Computed values

La5YAs6 in C2/m, No. 12
functional: LDA
electronic DOS in a window of about ±0.4 eV centered on the Fermi energy: 0.168 states/eV per atom

PtPd3In4 in R3, No. 146, neutral palladium self-interstitial, 32-atom cell
functional: HSE06
electronic DOS in a window of about ±0.4 eV centered on the Fermi energy: 0.240 states/eV per atom

TaNbC in P3m1, No. 156
functional: vdW-DF-C09
electronic DOS in a window of about ±0.4 eV centered on the Fermi energy: 0.375 states/eV per atom

Mg5PdZn2 in Fmmm, No. 69, nickel on the palladium site, 1 in 4
functional: SOGGA
electronic DOS in a window of about ±0.4 eV centered on the Fermi energy: 0.330 states/eV per atom

Ti6AuGa5 in Immm, No. 71
functional: GGA-PBEsol
electronic DOS in a window of about ±0.4 eV centered on the Fermi energy: 0.837 states/eV per atom

Ti3AgCu4 in Pmm2, No. 25, neutral copper vacancy defect (next to 4 Ag, 6 Cu and 2 Ti), 32-atom cell
functional: optB86b-vdW
electronic DOS in a window of about ±0.4 eV centered on the Fermi energy: 0.875 states/eV per atom

Ti2NbAl9 in Immm, No. 71, neutral titanium vacancy defect, 36-atom cell
functional: HSEsol
remark: doubtful: the average over energy may be far from the value at the Fermi level itself, and can even change the other way
electronic DOS in a window of about ±0.4 eV centered on the Fermi energy: 0.272 states/eV per atom

Sr2RuRhSi2 in P-4m2, No. 115
functional: LDA
electronic DOS in a window of about ±0.4 eV centered on the Fermi energy: 0.528 states/eV per atom

Sc2IrCrO8 in Cmmm
functional: vdW-DF-cx
electronic DOS in a window of about ±0.4 eV centered on the Fermi energy: 0.479 states/eV per atom
spin polarisation near the Fermi level: 18.29 %
maximum site-projected spin moment: 1.388 μB

TiNb2Ru4Al in R-3m, No. 166, neutral niobium antisite on the titanium site, 32-atom cell
functional: EV93
electronic DOS in a window of about ±0.4 eV centered on the Fermi energy: 0.630 states/eV per atom

Mn2CoGe in F-43m
functional: BEEF-vdW
electronic DOS in a window of about ±0.4 eV centered on the Fermi energy: 1.233 states/eV per atom
spin polarisation near the Fermi level: -32.29 %
maximum site-projected spin moment: 2.914 μB

ScZr3Zn8 in P3m1
functional: SG4
electronic DOS in a window of about ±0.4 eV centered on the Fermi energy: 0.944 states/eV per atom

BaCa4Pd5 in P4/mmm, Au substituting for Pd (13-fold site), 1 in 20
functional: BEEF-vdW
electronic DOS in a window of about ±0.4 eV centered on the Fermi energy: 0.338 states/eV per atom

Ca2PtPd3Al4 in P-4m2, No. 115, neutral aluminum vacancy defect (site 3 of 3), 30-atom cell
functional: optB88-vdW
electronic DOS in a window of about ±0.4 eV centered on the Fermi energy: 0.448 states/eV per atom

MgZnRhO4 in Imma, B substituting for Zn, 1 in 4
functional: HSE06
electronic DOS in a window of about ±0.4 eV centered on the Fermi energy: 0.003 states/eV per atom
total magnetic moment per cell: 3 μB
maximum site-projected spin moment: 0.602 μB

V3AsN in Cmcm, No. 63, oxygen on the nitrogen site, 1 in 6
functional: LDA
electronic DOS in a window of about ±0.4 eV centered on the Fermi energy: 0.938 states/eV per atom

Ca3MgAg2 in P4/mmm, No. 123, neutral magnesium vacancy defect, 24-atom cell
functional: r²SCAN
electronic DOS in a window of about ±0.4 eV centered on the Fermi energy: 0.663 states/eV per atom

Mg3Sc2Au2Zn in P-4m2, No. 115, nickel on the zinc site, 1 in 4
functional: HSE06
electronic DOS in a window of about ±0.4 eV centered on the Fermi energy: 0.410 states/eV per atom

Au6In5Bi in R32, No. 155
functional: vdW-DF-cx
electronic DOS in a window of about ±0.4 eV centered on the Fermi energy: 0.375 states/eV per atom

TaW3S7Se in Pm, No. 6, neutral sulfur vacancy defect (site 6 of 7), 24-atom cell
functional: rVV10
electronic DOS in a window of about ±0.4 eV centered on the Fermi energy: 0.343 states/eV per atom

Fe3Pd13 in Amm2, No. 38
functional: GGA-PBEsol
electronic DOS in a window of about ±0.4 eV centered on the Fermi energy: 0.978 states/eV per atom
spin polarisation near the Fermi level: -31.76 %
maximum site-projected spin moment: 3.314 μB

Fe6Co4PdNi in P4mm, No. 99
functional: AM05
electronic DOS in a window of about ±0.4 eV centered on the Fermi energy: 0.959 states/eV per atom
spin polarisation near the Fermi level: -66.26 %
maximum site-projected spin moment: 2.803 μB

L12 TiIr3 in Pm-3m, W substituting for Ir, 4.17% W
functional: LDA
electronic DOS in a window of about ±0.4 eV centered on the Fermi energy: 0.727 states/eV per atom

NbSe2 in P63/mmc, As substituting for Nb (site 1 of 2), 1 in 12
functional: r²SCAN
electronic DOS in a window of about ±0.4 eV centered on the Fermi energy: 0.594 states/eV per atom